Computed values

Calculations on interstitial N at the Σ9 (221)[1-10] symmetric tilt grain boundary in CsCl-type RuAl (1.25 solute atoms per nm²) with RPBE (remark: not checked against measurements) yield a segregation energy from the same sort of site in bulk RuAl (negative if bound) at the most stable site of -0.65 eV.